Simulation summary

We ran r2SCAN on triclinic Ag₂Al₂Se₂TeS in No. 1 (at 4 GPa) and found that its static relative permittivity is 8.8.

We ran r2SCAN on orthorhombic Fr₂Ag₂TiTe₄ in No. 21 and found that its static relative permittivity is 9.1.

When orthorhombic Ga₃BP₃As in No. 38 (on the lattice of Ga3BP3Sb) is calculated with r2SCAN (remark: doubtful), the static relative permittivity is 12.5.

When RbHS in Cmcm (+1% biaxial strain in the (001) plane) is calculated with PBEsol, the static relative permittivity is 6.5.

When monoclinic RbC₂O₂ in No. 12 is calculated with r2SCAN (remark: doubtful: it relaxed to a cell whose proportions differ from the given one's by over 8%), the static relative permittivity is 5.5.

We ran PBEsol on tetragonal Cs₄OI₂ in No. 139 (remark: doubtful) and found that its static relative permittivity is 12.8.

We ran PBEsol on BaSnWO6 in P312 (on the lattice of SrSnWO6) and found that its static relative permittivity is 15.7.

We ran PBEsol on monoclinic Ca₂AgAuO₄ in No. 12 (remark: doubtful) and found that its static relative permittivity is 17.7.

When monoclinic BeCdSe₂ in No. 8 is calculated with r2SCAN, the static relative permittivity is 9.5.

When MgLa2GeO6 in R-3 (+3% uniaxial strain along [11-20]) is calculated with r2SCAN+D3(BJ), the static relative permittivity is 24.8.

We ran r2SCAN on MgAg2SnS4 in I-42m (remark: doubtful) and found that its static relative permittivity is 8.4.

When orthorhombic HfF₄ in No. 43 is calculated with PBEsol, the static relative permittivity is 8.5.